| Formula | Symmetry | Theory | Total magnetic moment per atom [μB per atom] |
|---|---|---|---|
| Ag₃SbS₄ | I-42m, no. 121 | r2SCAN meta-GGA | 0.00 |